Simulation summary

Compound, Space group, System, Method, Result
Fe2P-type palladium silicide, -, -0.75% uniaxial strain along [11-20], LDA, mean density of states in a window of roughly ±0.2 eV centred on E_F 0.202 states/eV per atom; energy relative to the unstrained structure 0.284 meV atom⁻¹; uniaxial stress σ (positive in tension) -0.853 GPa
ordered Mg0.5Cd0.5S, P4/mmm, on the lattice of MgCdSe2, HSE06, calculated band gap 1.2 eV
ordered Mg0.25Cd0.75Se0.25Te0.75, P3m1, -3.6% biaxial strain in the (0001) plane, MN15-L, strong-absorption onset (α = 10 μm⁻¹) 2.870 eV; reflectance R at λ = 589 nm 23.75 %; index of refraction at 589 nm 2.894; 589 nm extinction coefficient 0.130; index of refraction at 193 nm 1.673; 193 nm extinction coefficient 2.229
Y3Ni3Cd2N2, R-3m, on the lattice of Y3Ni3Zn2N2, PBEsol+DMFT, highest long-lived on-site d-electron moment in the paramagnetic (PM) phase 0.070 μ_B; largest instantaneous d-shell magnetic moment 1.001 μ_B; mass enhancement factor 1.212